Calculated properties

GaAl2B2As5 (R3m) | r2SCAN | conduction-band effective mass 0.13 m0
Rb2MgIBr3 (Immm) | HLE17 | conduction-band effective mass 0.51 m0